Computed values

Calculations on an ordered monolayer of the sulfonic acid C12H26O3S (R-SO3H → RSO3* + ½ H2, R = dodecyl) on (100) face of bare copper (5.26 molecules per square nanometre, with 2 in the computational cell) with r²SCAN+rVV10 on rev-vdW-DF2 geometries (remark: not checked against measurements) yield an energy of reaction per attached molecule starting from the unfunctionalised substrate and the gas (negative if downhill) of -2.47 eV and a WF of the uncoated surface of 4.66 eV.
With rev-vdW-DF2, we obtain for an ordered monolayer of the sulfonic acid C8H18O3S (R-SO3H → RSO3* + H*, R = octyl, H* on a surface anion) on pristine Cu2O(111) (4.84 molecules per square nanometre, with 3 in the computational cell) (remark: not checked against measurements; a non-stoichiometric surface may be more stable; not every molecule is bonded to the surface; protons moved, so the layer isn't quite the equation's product; includes a rearrangement of the surface) an energy of reaction per attached molecule starting from the unfunctionalised substrate and the gas (negative if downhill) of -2.16 eV and a monolayer formation energy per unit area from the uncoated surface and the gas (negative if favourable) of -10.4 eV/nm².
With optB88-vdW on rev-vdW-DF2 geometries, we obtain for an ordered monolayer of the carboxylic acid C12H24O3 (R-COOH → RCOO* + H*, R = 11-hydroxyundecyl, H* on a surface anion) on Al2O3(0001) (α phase, clean surface) (3.41 molecules per square nanometre, with 2 in the computational cell) (remark: not checked against measurements) an energy of reaction per attached molecule starting from the unfunctionalised substrate and the gas (negative if downhill) of -3.75 eV.
With BEEF-vdW on rev-vdW-DF2 geometries, we obtain for an ordered monolayer of the phosphonic acid C12H27O3P (R-PO(OH)2 → RPO3* + H2, R = dodecyl) on (110) face of bare molybdenum (4.77 molecules per square nanometre, with 1 in the computational cell) (remark: not checked against measurements) an energy of reaction per attached molecule starting from the unfunctionalised substrate and the gas (negative if downhill) of -3.47 eV and a WF of the uncoated surface of 4.79 eV.
Calculations on an ordered monolayer of the carboxylic acid C19H38O2 (R-COOH → RCOO* + H*, R = octadecyl, H* on a surface anion) on clean anatase TiO2(101) surface (2.58 molecules per square nanometre, with 1 in the computational cell) with optB88-vdW on rev-vdW-DF2 geometries (remark: not checked against measurements) yield an energy of reaction per attached molecule starting from the unfunctionalised substrate and the gas (negative if downhill) of -3.42 eV.
With r²SCAN+rVV10 on rev-vdW-DF2 geometries, we obtain for an ordered monolayer of the carboxylic acid C13H26O2 (R-COOH → RCOO* + H*, R = dodecyl, H* on a surface anion) on bare monoclinic HfO2(-111) (4.58 molecules per nm², 2 per cell) (remark: not checked against measurements) an energy of reaction per attached molecule starting from the unfunctionalised substrate and the gas (negative if downhill) of -3.22 eV.
With BEEF-vdW on rev-vdW-DF2 geometries, we obtain for an ordered monolayer of the carboxylic acid C13H10O2 (R-COOH → RCOO* + ½ H2, R = biphenyl-4-yl) on (110) face of bare tungsten (3.54 molecules per square nanometre, with 1 in the computational cell) (remark: not checked against measurements; a carboxylate has bent over, and binds through its carbon too) an energy of reaction per attached molecule starting from the unfunctionalised substrate and the gas (negative if downhill) of -2.04 eV.
With r²SCAN+rVV10 on rev-vdW-DF2 geometries, we obtain for an ordered monolayer of the phosphonic acid C2H7O3P (R-PO(OH)2 → RPO3H* + ½ H2, R = ethyl) on bare Ru(0001) (3.17 molecules per nm², 1 per cell) (remark: not checked against measurements) an energy of reaction per attached molecule starting from the unfunctionalised substrate and the gas (negative if downhill) of -2.43 eV and a WF of the uncoated surface of 5.17 eV.